Computed values

Ba2SrI6 in #139 by DFT-r2SCAN → electronic permittivity 3.62
NaBeP in #194 by DFT-r2SCAN → electronic permittivity 6.55
Ac2MgTiO6 in P21/m by DFT-r2SCAN → electronic permittivity 4.76, lowest optical vibration 40 cm⁻¹, highest vibration at Γ, with the longitudinal shift 736 cm⁻¹
NaC4N3 in R-3c by DFT-r2SCAN → electronic permittivity 2.66, lowest optical vibration at Γ 91 cm⁻¹, highest vibration at Γ, with the longitudinal shift 2283 cm⁻¹
Ga4SnS4 in #205 by DFT-r2SCAN → electronic permittivity 7.62
Ba5Zr3Ti2O15 in #166 by DFT-r2SCAN → electronic permittivity 4.99, lowest optical vibration at Γ 81 cm⁻¹, highest vibration at Γ, with the longitudinal shift 796 cm⁻¹, mean frequency of the polar vibrations 124 cm⁻¹
TiO(SO4) in #36 by DFT-r2SCAN → electronic permittivity 3.65
Y2O2(C4O4) in #12 by DFT-r2SCAN → electronic permittivity 3.42
Pb2ZnO2I2 in #12 by DFT-r2SCAN → electronic permittivity 6.17
SrLa4Ti4O15 in P321 by DFT-PBEsol → electronic permittivity 6.19, lowest optical vibration at Γ 42 cm⁻¹, highest vibration at Γ, with the longitudinal shift 787 cm⁻¹, mean frequency of the polar vibrations 108 cm⁻¹
CaBe2As2 in #164 by HSE06+D3 → electronic permittivity 8.95, lowest optical vibration at Γ 92 cm⁻¹, highest vibration at Γ, with the longitudinal shift 527 cm⁻¹
La2Sn2O7 pyrochlore by DFT-r2SCAN → electronic permittivity 4.19, lowest optical vibration at Γ 68 cm⁻¹, highest vibration at Γ, with the longitudinal shift 686 cm⁻¹, mean frequency of the polar vibrations 185 cm⁻¹
Pr2Ti2O5S2 in #139 by DFT-r2SCAN → electronic permittivity 6.20, lowest optical vibration 44 cm⁻¹, highest vibration at Γ, with the longitudinal shift 1027 cm⁻¹, largest principal refractive index 2.50, largest principal Born charge of Ti 7.10 e
Cs2AlH5 in #123 by DFT-r2SCAN → electronic permittivity 3.02, lowest optical vibration at Γ 54 cm⁻¹, highest vibration at Γ, with the longitudinal shift 1510 cm⁻¹
Cs2Pb2Si3O9 in #146 by DFT-r2SCAN → electronic permittivity 2.85, lowest optical vibration at Γ 18 cm⁻¹, highest vibration at Γ, with the longitudinal shift 1022 cm⁻¹
zabuyelite (Li2CO3) by DFT-r2SCAN → electronic permittivity 2.34, lowest optical vibration 97 cm⁻¹, highest vibration at Γ, with the longitudinal shift 1624 cm⁻¹, polar coupling factor 1/ε∞ − 1/ε0 0.237
KLiTe in #129 by DFT-r2SCAN → electronic permittivity 4.12
Na3H(OH)2 in #8 by DFT-r2SCAN → electronic permittivity 2.46, lowest optical vibration at Γ 97 cm⁻¹, highest vibration at Γ, with the longitudinal shift 3743 cm⁻¹, mean frequency of the polar vibrations 143 cm⁻¹
beta-SeO2 by DFT-r2SCAN → electronic permittivity 3.98
Li5ReN4 in #59 by DFT-r2SCAN → electronic permittivity 4.10, lowest optical vibration at Γ 119 cm⁻¹, highest vibration at Γ, with the longitudinal shift 963 cm⁻¹, lowest polar vibration 222 cm⁻¹, static birefringence 0.43
K2AuNbO4 in #38 by DFT-r2SCAN → electronic permittivity 4.75, lowest optical vibration at Γ 87 cm⁻¹, highest vibration at Γ, with the longitudinal shift 825 cm⁻¹, mean frequency of the polar vibrations 148 cm⁻¹
KNa2B3O6 in Cc by DFT-r2SCAN → electronic permittivity 2.35, lowest optical vibration 72 cm⁻¹, highest vibration at Γ, with the longitudinal shift 1567 cm⁻¹, polar coupling factor 1/ε∞ − 1/ε0 0.287
NaHg2TaF8 in #10 by DFT-HSE06 → electronic permittivity 2.13, lowest optical vibration at Γ 15 cm⁻¹, highest vibration at Γ, with the longitudinal shift 698 cm⁻¹
Bi(CO3)F in #62 by DFT-HSE06 → electronic permittivity 2.92, lowest optical vibration at Γ 23 cm⁻¹, highest vibration at Γ, with the longitudinal shift 1584 cm⁻¹